DFT results

We ran LDA on SnAg6Mg8(0001) (R-3, rhombohedral) (film 11.2 angstroms in thickness) (remark: doubtful: it includes the strain energy of another functional's geometry) and found that its surface energy per unit area is 0.87 J m-2.